First-principles data

Calculations on a slab model of the orthorhombic Pca21 ZrO2 (101) surface (free-standing, 8 cation layers) (polarization axis c, -3% applied biaxial strain, adsorbate-free, faces identified by their as-cleaved polarity) with HSE06 on r²SCAN+rVV10 geometries (remark: not checked against measurements; the film left that phase as it relaxed, and what it became depends on the search) yield a (E_slab − N·E_bulk)/(2A), with E_bulk at the same strain as the slab of 1.564 J/m², an energy above the unstrained bulk P21/c phase of 560.6 meV per cation and a vacuum level difference between the polar faces (positive minus negative) of 0.00 eV. With HSE06 on r²SCAN+rVV10 geometries, we obtain for a slab model of the orthorhombic Pca21 HfO2 (001) surface (free-standing, 5 cation layers) (polar axis along c, clean surfaces, labeled by the as-cut polarization) (remark: not checked against measurements; the film left that phase as it relaxed, and what it became depends on the search) a surface excess energy per unit area relative to the parent crystal, averaged over both sides of 1.499 J/m², a ΔE vs. bulk monoclinic (P21/c) of 562.8 meV per cation and a vacuum level difference between the polar faces (positive minus negative) of -0.03 eV. With r²SCAN on r²SCAN+rVV10 geometries, we obtain for a free-standing (111) film of 5 cation layers cut from polar orthorhombic (Pca21) Hf0.5Zr0.5O2 (polar axis c, Hf and Zr in alternate planes, with 1 HF taken up on each face per 45 Å² cell) (remark: not checked against measurements; includes the effect of the field from its faces' net charge) a surface excess energy per unit area relative to the parent crystal and gaseous HF at 0 K, averaged over both sides of 0.650 J/m², an E_form from bulk monoclinic P21/c and free molecular HF at 0 K of 238.9 meV per cation and an adsorption energy per HF relative to the bare film (negative if favorable) of -2.162 eV.